When Sr4RhAg2 (C2/m) is calculated with r2SCAN, the calculated band gap E_g is 0.00 eV.

We ran PBEsol on V6Pb2O (P-3m1) and found that its calculated band gap E_g is 0.00 eV.

When rhombohedral BiInCs2I6 (R-3, no. 148) is calculated with r2SCAN, the calculated band gap E_g is 0.86 eV.

When a two-dimensional crystal of orthorhombic AlGaSe3 (Cmc2_1, no. 36) (2 layers) is calculated with LDA, the calculated band gap E_g is 1.90 eV.